Compound & Symmetry & System & Method & Remark & Formation energy [eV] \\
\hline
In4As3P & P-43m & As(i)^0 center, 32-site supercell, all Δμ = 0 relative to the elemental phases & WC & doubtful: it includes the strain energy of another functional's geometry & 2.8 \\
δ-MoN & P63mc & V(Mo)^0 center (site 2 of 2), 32-atom host supercell, N-rich regime & LDA & doubtful: it includes the strain energy of another functional's geometry & -0.3 \\
gallium aluminum arsenide (Ga3AlAs4) & P3m1 & Al(As)^0 center (site 4 of 4), 32-site supercell, all Δμ = 0 relative to the elemental phases & MACE-MPA-0 (machine-learned potential) & - & 1.7 \\
WMo3Se8 & P-6m2 & neutral Se vacancy (site 3 of 4), 36-atom cell, from the pure elements & PBE+D3(BJ) & - & 3.1 \\
ThRhSi3 & I4mm & neutral Si vacancy (5-fold site), 25-atom cell, from the pure elements & r2SCAN+SOC & doubtful: it includes the strain energy of another functional's geometry & 1.7 \\
NaBiSSe & R3m & V(Na)^0 center, 28-site supercell, all Δμ = 0 relative to the elemental phases & GGA-PBEsol & - & 2.9 \\
Li2Ga2SiGe & P-4m2 & Ga(Si)^0 center, 24-site supercell, all Δμ = 0 relative to the elemental phases & optB88-vdW & doubtful: it includes the strain energy of another functional's geometry & -0.3 \\
Si3Sn & P-4m2 & neutral Sn vacancy, under +1.6% of biaxial strain in the (001) plane, 32-atom cell, Si-rich & GGA-PBE & - & 3.5 \\
HfZrSi2O8 & I-4m2 & neutral Si vacancy (site 1 of 2), 36-atom cell, from the pure elements & GGA-PBE & doubtful: it includes the strain energy of another functional's geometry & 14.3 \\
WMoSe3Te & P3m1 & W(Se)^0 center (site 3 of 3), 24-site supercell, all Δμ = 0 relative to the elemental phases & PET-MAD-S 1.6 (machine-learned potential) & doubtful: it includes the strain energy of another functional's geometry & 5.4 \\
magnesium hafnium titanium oxide (Mg4HfTiO8) & P2221 & V(Mg)^0 center (site 2 of 3), 28-site supercell, all Δμ = 0 relative to the elemental phases & r²SCAN & - & 9.3 \\
CoSbS & P213 & S(Sb)^0 center, 24-site supercell, all Δμ = 0 relative to the elemental phases & r²SCAN & - & 0.5 \\
cobalt nickel silicide (Co3NiSi8) & Cmmm & V(Co)^0 center (site 1 of 2), 24-site supercell, all Δμ = 0 relative to the elemental phases & MACE-MPA-0 (machine-learned potential) & - & 3.0 \\
B1 LaSb & - & Sb(i)^0 center, 32-atom host supercell, La-rich regime & LDA & - & 5.4 \\
lithium gallium molybdenum oxide (LiGaMo2O8) & P-1 & V(O)^0 center (site 4 of 8), 24-site supercell, all Δμ = 0 relative to the elemental phases & optB86b-vdW & doubtful: it includes the strain energy of another functional's geometry & 4.5 \\
strontium aluminum silicide (SrAl2Si2) & P-3m1 & Al(Si)^0 center, 30-site supercell, all Δμ = 0 relative to the elemental phases & PET-MAD-S 1.6 (machine-learned potential) & - & 1.2 \\
hafnium germanide (Hf3Ge2) & P4/mbm & B(i)^0 center, 30-atom host supercell, Hf-rich regime & rev-vdW-DF2 & doubtful: it includes the strain energy of another functional's geometry & -0.3 \\
lead tin telluride (PbSnTe2) & Cmmm & Pb(Sn)^0 center, 32-atom supercell under -1% (110) biaxial strain ({100} of the parent cubic lattice), pure-element chemical potentials & GGA-PBEsol & - & -0.2 \\
WMoS2Se2 & P3m1 & V(Se)^0 center (site 2 of 4), 36-site supercell, all Δμ = 0 relative to the elemental phases & PBE+D3(BJ) & - & 2.8 \\
half-Heusler TiPtGe & - & V(Pt)^0 center, 24-site supercell, all Δμ = 0 relative to the elemental phases & r²SCAN & doubtful: it includes the strain energy of another functional's geometry & 3.7 \\
cadmium mercury telluride (CdHgTe2) & P3m1 & V(Te)^0 center (next to 3 Cd and 1 Hg), 36-site supercell, all Δμ = 0 relative to the elemental phases & r2SCAN+rVV10 & doubtful: it includes the strain energy of another functional's geometry & 1.9 \\
ThOS & P4/nmm & V(O)^0 center, 24-site supercell, all Δμ = 0 relative to the elemental phases & r²SCAN & - & 6.3 \\
monoclinic NbTe2 & - & V(Te)^0 center (site 2 of 3), 27-atom host supercell, Nb-rich regime & PET-OMAD-S (machine-learned potential) & - & 1.2 \\
SnGe3Se2Te2 & Pm & neutral Ge vacancy (site 1 of 3), 32-atom cell, from the pure elements & PET-MAD-S 1.6 (machine-learned potential) & - & 0.2 \\
Al4P3As & Cm & As(Al)^0 center (site 1 of 4), 48-site supercell, all Δμ = 0 relative to the elemental phases & GGA-PBE & - & 2.5 \\
cerium nickel arsenide (CeNiAs) & P63/mmc & V(Ni)^0 center, 24-site supercell, all Δμ = 0 relative to the elemental phases & GGA-PBE & doubtful: it includes the strain energy of another functional's geometry & 0.7 \\
aluminum gallium oxide (Al3GaO6) & Cm & V(O)^0 center (site 2 of 6), 30-site supercell, all Δμ = 0 relative to the elemental phases & PBE+D3(BJ) & doubtful: it includes the strain energy of another functional's geometry & 5.9 \\
Ge3Si5 & Amm2 & V(Ge)^0 center (site 1 of 2), (001) biaxial strain ε = +4.5%, 32-atom cell, Ge-rich limit & MS2 & doubtful: it includes the strain energy of another functional's geometry & 4.2 \\
YScSi2O7 & C2 & V(O)^0 center (site 3 of 4), 33-site supercell, all Δμ = 0 relative to the elemental phases & GGA-PBEsol & - & 5.6 \\
ε-Fe3N & - & C(i)^0 center, 24-atom host supercell, N-rich regime & GGA-PBEsol & doubtful & 0.2 \\
indium gallium aluminum nitride (InGa2Al2N5) & Cm & V(Ga)^0 center (site 2 of 2), 30-site supercell, all Δμ = 0 relative to the elemental phases & GGA-PBEsol & - & 7.5 \\
MgCd4ZnS6 & P3m1 & neutral Cu interstitial, 36-atom cell, from the pure elements & LDA & doubtful: it includes the strain energy of another functional's geometry & 1.9 \\